Calculations on Co(CO)<sub>3</sub>(NO) on Si(100)(2×1) with a single OH and a single H on each dimer, the OH groups aligned on one side of the row (molecular adsorption, coverage 0.85 nm⁻²) with ωB97M-V//r2SCAN+rVV10 (remark: not checked against measurements; at best metastable, as a reacted form is lower in r2SCAN+rVV10) yield an adsorption energy (negative if bound) of -0.40 eV. With r2SCAN+rVV10, we obtain for Ce in place of Zr at the 180° domain wall on (010) in polar orthorhombic (Pca21) ZrO2 (with the tetragonal pattern kept and the polar layers in register, charge 0, defect at (0, 0, 0) of the non-polar parent's cell, one defect per 54 Å² of wall) a shortest bond of Ce (at its best place at the wall) of 2.20 Å, a Bader charge of Ce (at its best place at the wall) of 2.41 e, a shortest bond of Ce (in its preferred domain) of 2.13 Å and a Bader charge of Ce (in its preferred domain) of 2.41 e. Calculations on the reaction O-H* + Hf(NO3)4 → O-Hf(NO3)3* + HNO3 on amorphous SiO2 with 4.1 OH per nm² (1.45 nm² cell, gas at 10 Pa) with transition-state theory on optB88-vdW//r2SCAN+rVV10 (remark: not checked against measurements; one patch of a glass that a learned potential made; the slab has a lower form) yield a Arrhenius activation energy of desorption of the gaseous product (250 °C) of 0.58 eV and a log10 of the rate constant of desorption of the gaseous product in s⁻¹ (250 °C) of 12.4. With DFT-HSE06, we obtain for O interstitial in amorphous In-Ga-Zn-O (In:Ga:Zn = 2:1:2) (at a site where it rests at charge 0 as a peroxide ion, with O bonded to Ga at 1.93 Å, In at 2.32 Å, In at 2.50 Å, and O bonded to Ga at 1.99 Å, Zn at 2.05 Å) (remark: a learned potential made the glass; not checked against measurements, and a related check on crystals missed; one site in one model; includes a lasting rearrangement of the glass) a transition level above valence band (0/-2) of 1.57 eV. Calculations on Co on Ga's site in InGaZnO4 in P2/m (with its cations ordered, net spin 4 μB at charge 0 and 3 μB at charge -1) with DFT-HSE06 (remark: such values missed their lab check) yield a relaxation energy (charge 0, from the geometry of charge -1) of 1.03 eV, a Huang Rhys factor (charge 0, from the geometry of charge -1) of 25, an effective phonon energy (charge 0, along the 0/-1 configuration coordinate) of 36 meV, a relaxation energy (charge -1, from the geometry of charge 0) of 1.04 eV, a Huang Rhys factor (charge -1, from the geometry of charge 0) of 27 and an effective phonon energy (charge -1, along the 0/-1 configuration coordinate) of 34 meV. With DD-RSH-CAM, we obtain for N on S's site in zinc-blende CdS in F-43m (remark: this method missed its lab check) a transition level above valence band (+3/+2) of 0.59 eV, a transition level below conduction band (+3/+2) of 2.09 eV, a transition level above valence band (0/-1) of 1.14 eV and a transition level below conduction band (0/-1) of 1.54 eV. Calculations on an added Al atom (bonded to 6 O at 1.89 to 2.00 Å; 3.0 Å into the monoclinic HfO2(010) from the electrode's outer plane) at Al on Hf's site (3.0 Å into the monoclinic HfO2(010) from the electrode's outer plane) in a stack of monoclinic HfO2(010) between W(110) electrodes with 5.6 more O per nm² with r2SCAN ΔSCF (remark: atoms' shifts narrowly missed their lab check; one small model of the interface; the oxide's binding energies are probably too high) yield a core-level Al 2p binding energy (from the Fermi level, calibrated to one measured line) of 75.20 eV. Calculations on Co2 supported on (2×1)-reconstructed Si<sub>0.5</sub>Ge<sub>0.5</sub>(100) with a single H bonded to each atom of every surface dimer (most stable isomer identified, with any surface reaction) with HSE06+D3(BJ)//r2SCAN+rVV10 (remark: the same calculation in r2SCAN+rVV10 missed its lab check; it reacts with the surface, and a lower structure may well be missing; the program warned about an electronic state) yield a binding energy per atom against free atoms (positive if bound) of 1.96 eV. With transition-state theory on RPBE with r2SCAN+rVV10's prefactor, we obtain for a single Cu adatom on W(110) with 0.25 ML Mg substituted into the top layer (remark: not checked against measurements; the added element's arrangement is assumed) a rate per path of hopping in the easiest direction (25 °C) of 4.7 s⁻¹, a rate per path of hopping in the easiest direction (100 °C) of 1200 s⁻¹, a rate per path of hopping in the easiest direction (250 °C) of 630000 s⁻¹ and a rate per path of hopping in the easiest direction (400 °C) of 2e+07 s⁻¹. Calculations on monoclinic ZrO<sub>2</sub>, space group P21/c, with Ti substituted on 6.25% of the cation sublattice (in-plane lattice fixed to the polar phase's (111) plane at +3% biaxial strain, most stable orientation of this phase, one Zr<sub>30</sub>Ti<sub>2</sub>O<sub>64</sub> special quasirandom structure) with HSE06 on r2SCAN+rVV10 geometries (remark: not checked against measurements; the polar phase is strongly distorted) yield a highest filled level relative to the polar Pca21 film's (aligned at the anions) of -0.11 eV and a lowest empty level relative to the polar Pca21 film's (aligned at the anions) of -0.05 eV. Calculations on the cleavage of the Ge–O bond in Ge(OH)<sub>3</sub>-OH by aqueous HF (1 M etchant, 3 more waters treated explicitly, associative channel) with PBE0-D3(BJ)/SMD//B3LYP-D4 (remark: this method missed its lab check; in ωB97M-V/SMD it lies below a neighboring minimum, so is no barrier from that side) yield a Gibbs energy of the second transition state relative to the separated reactants (H transfer, 25 °C) of 11.4 kJ/mol. Calculations on the zinc vacancy (VZn) in zinc(II) oxide (charge 0, spin 1, about Cs symmetry, nucleus: O with 4 Zn at 1.95 to 1.99 Å, 3.02 Å from the atom with the most spin, mean of 2 alike) with DD-PBE0 on HSE06 geometries yield an isotropic ¹⁷O hyperfine coupling a of -1.87 MHz, an axial ¹⁷O hyperfine coupling b (A∥ = a + 2b) of -3.17 MHz, a quadrupole coupling eQVzz/h of ¹⁷O of -0.67 MHz and a net spin on the atom (in its Voronoi cell) of 0.034 electrons.